First-principles data

| Crystal | System | Method | Remark | Result |
|---|---|---|---|---|
| atomic N on the Cu(100) surface | the most weakly bound atom of an adsorbed layer of 5.1 N atoms/nm² (3 per cell), with the others left on the surface, most stable site | rev-vdW-DF2 | metastable, as a structure with two adatoms bonded lies lower | height of N relative to the top atomic plane of the clean surface 0.52 Å; shortest N–Cu distance 1.81 Å; minimum separation between this N and the remaining N adatoms 3.61 Å; Bader charge of the nitrogen atom -1.07 e |
| transition state for diffusion of N into the Al-terminated γ-TiAl(110) surface | indices of the four-atom cell, the most weakly bound atom of an adsorbed layer of 4.4 N atoms/nm² (3 per cell), with the others left on the surface, between its most stable site on the surface and that up to 2.15 Å deep | rev-vdW-DF2 | - | height of N relative to the top atomic plane of the clean surface -1.43 Å; shortest N–Al distance 1.87 Å; shortest N–Ti distance 1.91 Å; minimum separation between this N and the remaining N adatoms 3.07 Å; Bader charge of the nitrogen atom -2.01 e |